Calculations on methoxo(methyl)bis(methylcyclopentadienyl)hafnium adsorbed on a full inhibitor layer of butylphosphonic acid (bound by BuPO3H2 → PC4H10O3* + ½ H2; 5.4 per nm²) on bare Cu(111) surface (1.48 nm² periodic slab model) with r2SCAN+rVV10 yield a smallest adsorbate–inhibitor H–H separation of 2.26 angstrom, a precursor Hf height relative to the top of the undisturbed layer (highest heavy atom) of 4.1 angstrom and a net charge of the adsorbed molecule by Bader charge analysis of 0.00 e.
With r2SCAN+rVV10, we obtain for (2,4-dimethylpentadienyl)(ethylcyclopentadienyl)ruthenium adsorbed on a full inhibitor layer of acetylacetone (enol) (bound by Hacac → C5H7O2* + ½ H2; 3.4 per nm²) on TiN(100) (clean surface) (1.78 nm² periodic slab model) (remark: its electronic state is in doubt) a smallest adsorbate–inhibitor H–H separation of 2.18 angstrom, a precursor Ru height relative to the top of the undisturbed layer (highest heavy atom) of 3.4 angstrom and a net charge of the adsorbed molecule by Bader charge analysis of 0.00 e.
Calculations on tricarbonyl(2,3-dimethylbutadiene)ruthenium adsorbed on a full inhibitor layer of (dimethylamino)trimethylsilane (bound by SiMe3(NMe2) → SiC5H14N* + ½ H2; 1.9 per nm²) on bare Ru(0001) surface (1.57 nm² periodic slab model) with r2SCAN+rVV10 (remark: it binds more strongly between the inhibitors) yield a smallest adsorbate–inhibitor H–H separation of 2.23 angstrom, a precursor Ru height relative to the top of the undisturbed layer (highest heavy atom) of 2.6 angstrom and a net charge of the adsorbed molecule by Bader charge analysis of -0.03 e.
Calculations on bis(ethylbenzene)molybdenum adsorbed on a full inhibitor layer of bis(dimethylamino)dimethylsilane (bound by SiMe2(NMe2)2 + H* → SiC4H12N* + C2H7N; 2.1 per nm²) on amorphous SiO₂ film surface with an areal OH density of 4.1/nm² (1.45 nm² periodic slab model) with r2SCAN+rVV10 (remark: one patch of a glass that a learned potential made; the slab has a lower form) yield a smallest adsorbate–inhibitor H–H separation of 2.15 angstrom, a precursor Mo height relative to the top of the undisturbed layer (highest heavy atom) of 1.6 angstrom and a net charge of the adsorbed molecule by Bader charge analysis of 0.01 e.
With r2SCAN+rVV10, we obtain for tetrakis(dimethylamido)hafnium adsorbed on a full inhibitor layer of hexanethiol (bound by HexSH → C6H13S* + ½ H2; 6.1 per nm²) on bare W(110) surface (1.48 nm² periodic slab model) a smallest adsorbate–inhibitor H–H separation of 2.28 angstrom, a precursor Hf height relative to the top of the undisturbed layer (highest heavy atom) of 4.4 angstrom and a net charge of the adsorbed molecule by Bader charge analysis of 0.01 e.